DFT results

Calculations on BaCu6As2 (barium copper arsenide) (space group P4/mmm) with r2SCAN+rVV10 yield a mean atomic volume of 16.6 Å³ per atom.